formula; symmetry; functional; result
cubic ScMgRhPt; F-43m; r²SCAN; volume 16 Å³ per atom
hexagonal Ni3InGa2; P6/mmm; r²SCAN; "density 8.06 g/cm³; cohesive energy 4.02 eV/atom; states at Fermi level 0.446 per eV per atom"
monoclinic Hg3Nb2O2F8; Cm; r²SCAN+rVV10; formation energy -2.5 eV per atom
orthorhombic La2AcNpO8; Cmcm; r²SCAN; magnetic moment 0.0 μB per atom